Computed values

At the DFT-HSE06 level, CaTeO3 in P21, monoclinic (temperature: 300) shows a largest eigenvalue of the κ_l tensor at room temperature (HSE06 + BTE) of 1.13 W/m-K, a mean lattice contribution to the thermal conductivity at room temperature with all elements monoisotopic (Boltzmann equation, HSE06) of 0.95 W/m-K, a 4-phonon scattering normalised by total scattering for heat-transporting modes at room temperature (phonon Boltzmann equation, HSE06 hybrid DFT) of 14.4 %, a HSE06 BTE mean free path Λ_50 at 50% thermal conductivity accumulation at room temperature of 19.6 nm, a BTE-calculated a-axis lattice thermal conductivity κ_L at room temperature at the HSE06 level of 0.65 W/m-K and a bb component of the lattice thermal conductivity tensor at room temperature (BTE with HSE06 force constants) of 1.10 W/m-K.